Calculated properties

Task: estimate the rev-vdW-DF2//r2SCAN+rVV10 result for the reaction InI2* + F* + HI(g) → InI3* + HF(g) at a top In atom (originally bonded to 6 F) on (01-12)-oriented InF<sub>3</sub> surface (1.17 nm² surface cell) (remark: not checked against measurements; a state may be metastable).
Answer: reaction energy of ligand uptake 0.10 eV

Q: What does r2SCAN+rVV10 give for the reaction Hf(hfac)2* + Cl* + Hhfac(g) → Hf(hfac)3* + HCl(g) at a top Hf atom (originally bonded to 4 O and 3 Cl) on chlorinated monoclinic HfO<sub>2</sub>(-111) surface at a Cl coverage of 9.2 nm⁻² (1.31 nm² surface cell) (remark: not checked against measurements; a state may be metastable; crowded by its periodic images; includes the strain of a crowded layer; may include a rearrangement of the surface)?
A: The reaction energy of ligand uptake is -0.26 eV.

Task: estimate the ωB97M-V//r2SCAN+rVV10 result for the reaction Ga(CH3)2* + F* + Al(CH3)3(g) → Ga(CH3)3* + AlF(CH3)2(g) at a top Ga atom (originally bonded to 3 F and 2 O) on fluorinated β-Ga<sub>2</sub>O<sub>3</sub> (010) surface with an F coverage of 11.6 nm⁻² (1.37 nm² surface cell) (remark: not checked against measurements; a state may be metastable; the surface is metastable, as it has a lower form).
Answer: reaction energy of ligand uptake -0.16 eV

Task: estimate the HSE06-D3(BJ)//r2SCAN+rVV10 result for the reaction Zn(tfac)* + Htfac(g) → Zn(tfac)2* + H* (on O) (tfac = trifluoroacetylacetonate) at a top Zn atom (originally bonded to 3 O) on bare wurtzite ZnO(10-10) (1.34 nm² cell) (remark: not checked against measurements; a state may be metastable; crowded by its periodic images).
Answer: reaction energy of ligand uptake -1.60 eV

Task: estimate the HSE06-D3(BJ)//r2SCAN+rVV10 result for the reaction Co(NMe3)* + NMe3(g) → Co(NMe3)2* at a top Co atom (originally bonded to 5 Cl) on (10-14)-oriented CoCl<sub>2</sub> surface (1.49 nm² surface cell) (remark: not checked against measurements).
Answer: reaction energy of ligand uptake -0.24 eV

Q: What does ωB97M-V//r2SCAN+rVV10 give for the reaction Al(PMe3)* + PMe3(g) → Al(PMe3)2* at a top Al atom (originally bonded to 3 F and 3 O) on fluorinated α-Al<sub>2</sub>O<sub>3</sub>(0001) with 10.2 F/nm² (rebuilt surface geometry, in-plane cell area 1.37 nm²) (remark: not checked against measurements; a state may be metastable; the starting site has a lower form; the surface has many rebuilt forms, and lower ones may exist)?
A: The reaction energy of ligand uptake is -0.10 eV.

Q: What does RPBE//r2SCAN+rVV10 give for the reaction Zr* + F* + CH3OH(g) → Zr(OCH3)* + HF(g) at a top Zr atom (originally bonded to already come out onto the surface, 6.4 Å from its site, and has 6 F) on fluorinated m-ZrO<sub>2</sub>(-111), F areal density 18.0 × 10¹⁴ cm⁻² (rebuilt surface geometry, in-plane cell area 1.33 nm²) (remark: not checked against measurements; includes a rearrangement of the surface; the surface has many rebuilt forms, and lower ones may exist; the surface is metastable, as it has a lower form)?
A: The reaction energy of ligand uptake is 2.51 eV.

Task: estimate the ωB97M-V//r2SCAN+rVV10 result for the reaction Hf(CO)* + CO(g) → Hf(CO)2* at a top Hf atom (originally bonded to already come out onto the surface, 6.3 Å from its site, and has 6 F) on fluorinated m-HfO<sub>2</sub>(-111), F areal density 18.3 × 10¹⁴ cm⁻² (rebuilt surface geometry, in-plane cell area 1.31 nm²) (remark: not checked against measurements; a state may be metastable; the surface has many rebuilt forms, and lower ones may exist; the surface is metastable, as it has a lower form).
Answer: reaction energy of ligand uptake -0.50 eV

Q: What does ωB97M-V//r2SCAN+rVV10 give for the reaction In* + F* + HBr(g) → InBr* + HF(g) at a top In atom (originally bonded to 3 O and 3 F) on fluorinated bixbyite In2O3(111), with 3.4 F per nm² (1.78 nm² cell) (remark: not checked against measurements)?
A: The reaction energy of ligand uptake is -0.60 eV.

Task: estimate the r2SCAN+rVV10 result for the reaction Sn(acnac)* + Hacnac(g) → Sn(acnac)2* + H* (on O) (acnac = 4-iminopent-2-en-2-olate) at a top Sn atom (originally bonded to 5 O) on pristine rutile SnO<sub>2</sub>(110) (1.29 nm² surface cell) (remark: not checked against measurements; a state may be metastable; sensitive to the slab's thickness).
Answer: reaction energy of ligand uptake -0.20 eV

Q: What does RPBE//r2SCAN+rVV10 give for the reaction Y(hfac)2* + F* + Hhfac(g) → Y(hfac)3* + HF(g) at a top Y atom (originally bonded to 3 O and 3 F) on bixbyite-structure Y<sub>2</sub>O<sub>3</sub>(111) fluorinated to 3.1 F per nm² (1.94 nm² surface cell) (remark: not checked against measurements; a state may be metastable)?
A: The reaction energy of ligand uptake is 2.81 eV.

Q: What does r2SCAN+rVV10 give for the reaction Sc(Me2amd)2* + F* + H(Me2amd)(g) → Sc(Me2amd)3* + HF(g) (Me2amd = N,N'-dimethylacetamidinate) at a top Sc atom (originally bonded to 5 F) on ScF3(100) at its fivefold site (1.62 nm² cell) (remark: not checked against measurements; a state may be metastable; crowded by its periodic images; includes a rearrangement of the surface)?
A: The reaction energy of ligand uptake is 0.75 eV.